Calculated properties

compound, symmetry, system, theory, remark, result, measured
tetragonal cobalt silicide (Co₈Si), I4/mmm, "Fe_Co (next to 11 Co and 1 Si), substituted fraction x = 1/24", PET-OMat-S (machine-learned potential), -, substitution energy 0.0 eV, -
tetragonal lithium hexafluoroplatinate(IV), P4₂/mnm, "(100) surface, 4.6-Å-thick slab", PET-MAD-S 1.6 (machine-learned potential), -, surface energy γ 1.2 J/m2, -
monoclinic Mg₃Y₂Si₃N₈, Pm, -, vdW-DF2, -, calculated widest gap in the density of states around E_F 1.186 eV; calculated ε(lowest unoccupied) − ε(highest occupied) 1.186 eV, -
trigonal TaMo₃Se₆Te₂, P3m1, "vanadium at the Mo position (site 2 of 3), substituted fraction x = 1/9", r²SCAN+rVV10, -, average DOS within approximately ±0.4 eV of the Fermi level 0.318 states/eV per atom; spin polarization around the Fermi energy -0.62 %; net spin magnetization integrated over the cell 2.254 Bohr magnetons; maximum site-projected spin moment 0.376 Bohr magnetons, -
NiCu2Sn4, R-3m, "(10-11) surface, 10.8 Å film", DFT-LDA, doubtful: it includes the strain energy of another functional's geometry, surface energy γ 1.0 J/m2, -
Ba2SbSnP, P21/m, -, MS-PBEl, doubtful: it includes the strain energy of another functional's geometry, formation energy -0.9 eV/atom, -
tetragonal zirconium germanate, I4₁/amd, -, DFT (PBEsol), -, elastic constant C44 85.84 GPa; highest Gamma-point phonon wavenumber of the calculated cell 899.8 1/cm; Poisson's ratio ν_H in the Hill approximation 0.322; aggregate compressional wave velocity V_P 7.735 km/s; S-wave velocity of the polycrystalline material 3.960 km/s; elastic Debye temperature θ_D 580.3 K, -
trigonal barium strontium tantalum oxide (Ba₃SrTa₂O₉), P-3m1, "Ir_Ta, substituted fraction x = 1/4", r2SCAN meta-GGA, -, net spin magnetization integrated over the cell 2 Bohr magnetons, -
hexagonal VWRh₆ intermetallic, P-6m2, "Va_Rh× (site 1 of 2), relative to the pure elements, supercell of 24 atoms", r2SCAN meta-GGA, -, defect formation energy 2.6 eV, -
orthorhombic La₂TaN₃O, Immm, "Va_N× (next to 2 Ta), 35-atom host supercell", HSE06 hybrid DFT, -, calculated widest gap in the density of states around E_F 1.455 eV; calculated ε(lowest unoccupied) − ε(highest occupied) 0.000 eV, -
trigonal magnesium cadmium zinc selenide (MgCd₂ZnSe₄), P3m1, "(11-20) surface, 8.4-Å-thick slab", HSE06 hybrid DFT, -, average distance from each atom to its closest neighbor 2.517 Å; film thickness measured between the outermost atomic centers 6.953 Å; closest atom–atom distance 2.376 Å, -
tetragonal Cu₄LaSb₃O₄S₂Se₂, I4mm, -, r2SCAN meta-GGA, -, m_e* 0.21 m_0, -
α-nickel molybdate, -, "N_O (site 3 of 5), dopant: N, 3.12%", HSE06 hybrid DFT, -, calculated ε(lowest unoccupied) − ε(highest occupied) 1.861 eV; net spin magnetization integrated over the cell 15 Bohr magnetons; maximum site-projected spin moment 1.715 Bohr magnetons, -
rhombohedral HgAsP(11-20), R3m, 5.1-Å-thick slab, DFT (PBEsol), -, calculated smallest valence-to-conduction band gap at the same k-point 0.960 eV, -
tetragonal Ag₂Cu intermetallic, P4/nmm, -, HSE06 hybrid DFT, -, average DOS within approximately ±0.2 eV of the Fermi level 0.237 states/eV per atom, -
hexagonal Mg₃YSc₃ intermetallic, P6₃/m, "(0001) surface, 13.1-Å-thick slab", HSE06 hybrid DFT, doubtful: it includes the strain energy of another functional's geometry, surface energy γ 1.1 J/m2, -
TiTaSn4, I4/mcm, "Zr substituting for Ta, 1 in 4", r²SCAN+SOC, -, average DOS within approximately ±0.4 eV of the Fermi level 0.627 states/eV per atom, -
monoclinic RbSO₂H, C2/m, "Va_Rb× (10-fold site), 40-atom host supercell", r²SCAN+rVV10, doubtful: the cell isn't fully relaxed, net spin magnetization integrated over the cell 1 Bohr magnetons; maximum site-projected spin moment 0.294 Bohr magnetons, -
CdZnTe2, C2, "Al substituting for Cd (site 2 of 3), 1 in 9", HSE06 hybrid DFT, doubtful, substitution energy 1.3 eV, -
orthorhombic Lu₂Pt intermetallic, Pnma, "(010) surface, 9.2-Å-thick slab", HSE06 hybrid DFT, doubtful: it includes the strain energy of another functional's geometry, surface energy γ 1.2 J/m2, -
Ti2SbTe2, R-3m, "neutral Sb interstitial, 35-atom cell, from the pure elements", r²SCAN+D3(BJ), -, defect formation energy 2.2 eV, -
tetragonal strontium palladium nickel antimonide (SrPdNiSb₂), P4/nmm, "(100) surface, 6.8-Å-thick slab", DFT (PBEsol), -, work function Φ 4.0 eV, -
rhombohedral Ca₂RhPt₃ intermetallic, R-3m, "Oᵢ×, 24-atom host supercell", DFT (PBEsol), -, average DOS within approximately ±0.4 eV of the Fermi level 0.515 states/eV per atom, -
cubic manganese iridium cobalt germanide (MnIrCoGe), F-43m, "Sn_Ge, dopant: Sn, 12.5%", DFT (PBEsol), -, lattice parameter a 5.910 Å; average distance from the dopant site to its 8 nearest neighbors 2.633 Å; ΔV/V (per-atom volumes) 1.500 %, -
Ge2SiC, Pm, "In substituting for Si (next to 3 C), 1 in 6", SG4, "doubtful: the average over energy may be far from the value at the Fermi level itself, and can even change the other way", average DOS within approximately ±0.4 eV of the Fermi level 0.099 states/eV per atom, -
rutile (titanium dioxide), -, "(110) surface, 6.5-Å-thick slab", r2SCAN meta-GGA, -, electron affinity χ 5.0 eV, "TiO2 (rutile, P42/mnm): electron affinity = 3.9 eV (approximate)"
monoclinic Nb₂AsP, C2, "Zr_Nb (site 3 of 5), substituted fraction x = 1/16", vdW-DF, doubtful: it includes the strain energy of another functional's geometry, substitution energy -0.5 eV, -
Ba3In2Ge4, C2/m, "Sb substituting for Ge (next to 3 In), 1 in 12", optB88-vdW, -, average DOS within approximately ±0.4 eV of the Fermi level 0.301 states/eV per atom, -
trigonal indium tin selenide (InSnSe₃), P-31m, "nanosheet, 2L", DFT-LDA, -, ionization energy 5.8 eV, -
trigonal NiCuAl₃ intermetallic, P3m1, "Cu_Ni×, 30-atom host supercell", TPSS, -, average DOS within approximately ±0.4 eV of the Fermi level 0.213 states/eV per atom, -
tetragonal lanthanum palladium nitride (La₂PdN₂), I4/mmm, -, SevenNet-l3i5 (machine-learned potential), -, incompressibility 116 GPa, -
tetragonal RuIn₂ intermetallic, P4/mmm, "Cd_In, substituted fraction x = 1/16", r²SCAN+SOC, -, average DOS within approximately ±0.4 eV of the Fermi level 0.453 states/eV per atom, -